Computed values

Compound, System, Functional, Remark, Result
amorphous SiO2 surface with an OH density of 4.1 nm⁻², "reaction O-[C3H9Si]* + Ir(acac)3 → O-Ir(acac)2* + [C3H9Si]acac (Ir(acac)3 = tris(acetylacetonato)iridium) at a full inhibitor layer of (dimethylamino)trimethylsilane (bound by SiMe3(NMe2) + H* → SiC3H9* + C2H7N; 2.8 per nm²), supercell area 1.45 nm², p_gas = 10 Pa", transition-state theory on HSE06-D3(BJ)//r2SCAN+rVV10, "not checked against measurements; crowded by its periodic images; from a constrained structure, not a true saddle; one patch of a glass that a learned potential made; the final products' energy is unknown; the slab has a lower form; with estimated vibrations", "log10 of the net rate per site in s⁻¹ at 150 °C, for this reaction in the absence of competing ones -58.8; log10 of the net rate per site in s⁻¹ at 250 °C, for this reaction in the absence of competing ones -48.4; log10 of the net rate per site in s⁻¹ at 350 °C, for this reaction in the absence of competing ones -41.4"
"TiN (100), bare", "reaction RuO4 → RuO3* + O* at a full inhibitor layer of ethanethiol (bound by EtSH → C2H5S* + ½ H2; 5.0 per nm²), less one molecule per cell,, supercell area 1.78 nm², p_gas = 10 Pa", transition-state theory on rev-vdW-DF2//r2SCAN+rVV10, "not checked against measurements; its electronic state is in doubt; other bonds change too; the inhibitors move aside, over an unknown barrier; the product can fall back, so it assumes a further step that takes 1 s; with estimated vibrations", "log10 of the net rate per site in s⁻¹ at 150 °C, for this reaction in the absence of competing ones -11.7; log10 of the net rate per site in s⁻¹ at 250 °C, for this reaction in the absence of competing ones -9.3; log10 of the net rate per site in s⁻¹ at 350 °C, for this reaction in the absence of competing ones -7.6"
bare (110) face of tungsten, "reaction Mo(NtBu)2(NMe2)2 → Mo(NtBu)2(NMe2)* + NMe2* (Mo(NtBu)2(NMe2)2 = bis(tert-butylimido)bis(dimethylamido)molybdenum) at a full inhibitor layer of butylphosphonic acid (bound by BuPO3H2 → PC4H10O3* + ½ H2; 5.4 per nm²), less one molecule per cell,, supercell area 1.48 nm², p_gas = 10 Pa", transition-state theory on r2SCAN+rVV10, "not checked against measurements; from a constrained structure, not a true saddle; its electronic state is in doubt; the final products' energy is unknown; the inhibitors move aside, over an unknown barrier; the reference layer relaxed to a lower form; with estimated vibrations", "log10 of the net rate per site in s⁻¹ at 150 °C, for this reaction in the absence of competing ones -110.9; log10 of the net rate per site in s⁻¹ at 250 °C, for this reaction in the absence of competing ones -91.0; log10 of the net rate per site in s⁻¹ at 350 °C, for this reaction in the absence of competing ones -77.4"
bare (0001) face of ruthenium, "reaction HfCp2Cl2 → Hf(C5H5)2Cl* + Cl* (HfCp2Cl2 = dichlorobis(cyclopentadienyl)hafnium) at a full inhibitor layer of bis(dimethylamino)dimethylsilane (bound by SiMe2(NMe2)2 → SiC6H17N2* + ½ H2; 1.9 per nm²), less one molecule per cell,, supercell area 1.57 nm², p_gas = 10 Pa", transition-state theory on r2SCAN+rVV10, "not checked against measurements; from a constrained structure, not a true saddle; the product can fall back, so it assumes a further step that takes 1 s; with estimated vibrations", "log10 of the net rate per site in s⁻¹ at 150 °C, for this reaction in the absence of competing ones -0.3; log10 of the net rate per site in s⁻¹ at 250 °C, for this reaction in the absence of competing ones -2.7; log10 of the net rate per site in s⁻¹ at 350 °C, for this reaction in the absence of competing ones -4.6"
amorphous Al2O3 surface with an OH density of 7.2 nm⁻², "reaction [C4H12NSi]* + Mo(MeCp)(CO)2(NO) → [C4H12NSi]Mo(MeCp)(CO)(NO)* + CO (Mo(MeCp)(CO)2(NO) = dicarbonyl(methylcyclopentadienyl)(nitrosyl)molybdenum) at a full inhibitor layer of bis(dimethylamino)dimethylsilane (bound by SiMe2(NMe2)2 + H* → SiC4H12N* + C2H7N; 1.8 per nm²), supercell area 1.11 nm², p_gas = 10 Pa", transition-state theory on ωB97M-V//r2SCAN+rVV10, not checked against measurements; an unconfirmed saddle; one patch of a glass that a learned potential made; the slab has a lower form; with estimated vibrations, "log10 of the net rate per site in s⁻¹ at 150 °C, for this reaction in the absence of competing ones -17.5; log10 of the net rate per site in s⁻¹ at 250 °C, for this reaction in the absence of competing ones -14.7; log10 of the net rate per site in s⁻¹ at 350 °C, for this reaction in the absence of competing ones -12.7"
β-Si3N4(0001) slab carrying 6.0 OH and 6.0 NH surface groups per nm², "reaction C4H12NSi* + H2 → C4H13NSi + H* at a full inhibitor layer of bis(dimethylamino)dimethylsilane (bound by SiMe2(NMe2)2 + H* → SiC4H12N* + C2H7N; 2.0 per nm²), supercell area 1.50 nm², p_gas = 10 Pa", transition-state theory on rev-vdW-DF2//r2SCAN+rVV10, r2SCAN+rVV10 missed its lab check on layers' densities and losses; the slab has a lower form, "log10 of the net rate per site in s⁻¹ at 150 °C, for this reaction in the absence of competing ones -27.4; log10 of the net rate per site in s⁻¹ at 250 °C, for this reaction in the absence of competing ones -21.6; log10 of the net rate per site in s⁻¹ at 350 °C, for this reaction in the absence of competing ones -17.7; log10 of the net rate per site in s⁻¹ at 450 °C, for this reaction in the absence of competing ones -14.8"
amorphous HfO2 surface with an OH density of 6.7 nm⁻², "reaction O-H* + SiMe3(NEt2) → O-SiMe3* + HNEt2 (SiMe3(NEt2) = (diethylamino)trimethylsilane), supercell area 1.19 nm², p_gas = 10 Pa", transition-state theory on rev-vdW-DF2//r2SCAN+rVV10, this method missed its lab check on sticking probabilities; one patch of a glass that a learned potential made; the saddle covers only part of the step, "log10 of the net rate per site in s⁻¹ at 150 °C, for this reaction in the absence of competing ones -4.3; log10 of the net rate per site in s⁻¹ at 250 °C, for this reaction in the absence of competing ones -4.3; log10 of the net rate per site in s⁻¹ at 350 °C, for this reaction in the absence of competing ones -4.2; log10 of the net rate per site in s⁻¹ at 450 °C, for this reaction in the absence of competing ones -4.2"
amorphous InGaZnO4 surface with an OH density of 6.9 nm⁻², "reaction [C6H6N]* + HfCl4 → Cl* + [C6H6N]HfCl3 at a full inhibitor layer of aniline (bound by aniline + OH* → C6H6N* + H2O; 4.3 per nm²), supercell area 1.16 nm², p_gas = 10 Pa", transition-state theory on HSE06-D3(BJ)//r2SCAN+rVV10, not checked against measurements; one patch of a glass that a learned potential made; the slab has a lower form; with estimated vibrations, "log10 of the net rate per site in s⁻¹ at 150 °C, for this reaction in the absence of competing ones -9.4; log10 of the net rate per site in s⁻¹ at 250 °C, for this reaction in the absence of competing ones -7.8; log10 of the net rate per site in s⁻¹ at 350 °C, for this reaction in the absence of competing ones -6.7"